Computed values

compound, space group, theory, remark, result
cubic Cs2LiMoF6, Fm-3m, HSE06 hybrid DFT, -, calculated band gap 4.5 eV
triclinic CsMn2P6O18, P-1, HSE06 hybrid DFT, -, size of the largest magnetic moment inside any manganese atomic sphere 4.25 μ_B
tetragonal Y3Ge2, P4/mbm, r2SCAN meta-GGA, -, CIELAB lightness L* 74; a* value -3; b* coordinate in CIELAB colour space 1; chroma C* 3
hexagonal LaCo2Si, P6_3/mmc, r2SCAN meta-GGA, -, bare Drude plasma energy 4.15 eV; lowest bare plasma energy over all polarisations 3.88 eV; lowest-energy plasmon 13.78 eV; negative of the ratio of the real to the imaginary part of the permittivity at 633 nm 0.18; solar absorptance αs (opaque) 43 %; daylight transmittance of a 10 nm film 32 %
orthorhombic RbPu2Br7, Cmmm, r²SCAN+rVV10, -, conduction-band density-of-states effective mass 6.8 m₀; effective DOS Nc (T = 300 K) 4.5e+20 cm^-3; energy offset of the next same-spin conduction band 0.02 eV; density-of-states mass md* for holes 21 m₀; effective density of states for holes at T = 300 K 2.4e+21 cm^-3; splitting between the top valence band and the next same-spin band 0.01 eV
orthorhombic Ti4IrC2, Cmcm, r2SCAN meta-GGA, -, imaginary part of the interband dielectric function at 3 eV 18; imaginary part of the interband dielectric function at 5 eV 10
Ba2ErInS5, Cmc21, HSE06 hybrid DFT, 4f levels left out, calculated direct gap Eg^dir 2.75 eV
tetragonal CaRh2Zn9, I4_1/amd, r2SCAN meta-GGA, -, mean net atomic charge of Ca from Bader analysis 1.42 e; mean net atomic charge of Rh from Bader analysis -0.91 e; mean net atomic charge of Zn from Bader analysis 0.04 e
triclinic SrCa7Mn5Ti3O23, P1, r²SCAN+U, -, mean net atomic charge of Sr from Bader analysis 1.61 e; mean net atomic charge of Ca from Bader analysis 1.60 e; mean net atomic charge of Mn from Bader analysis 1.92 e; mean net atomic charge of Ti from Bader analysis 2.34 e; mean net atomic charge of O from Bader analysis -1.28 e
monoclinic MgAgAu2Zn, P2_1/m, r2SCAN meta-GGA, -, N(EF) including spin-orbit coupling 0.24 per eV per atom
tetragonal Sc5Co2Te, I4/mcm, r2SCAN meta-GGA, -, Sc-3d N(EF) per eV per Sc atom 0.62; Co-3d N(EF) per eV per Co atom 0.59; Te-5s N(EF) per eV per Te atom 0.005; Te-5p N(EF) per eV per Te atom 0.057
monoclinic Rb2MoSe3, C2/m, r²SCAN+rVV10, -, nearest-neighbour bond length d(Mo–Se) 2.37 angstrom; nearest-neighbour bond length d(Rb–Se) 3.36 angstrom